Task: estimate the r2SCAN+rVV10 result for a bismuth-for-hafnium substitution in 1T-hafnium disulphide (#164).
Answer: Q_Bader(Bi), q = -1 1.38 e